- HgIr (P4/mmm, No. 123): DFT (r2SCAN) K0 186 GPa
- MoSi2-type PdTi2 (I4/mmm, No. 139): DFT (PBE) K0 141 GPa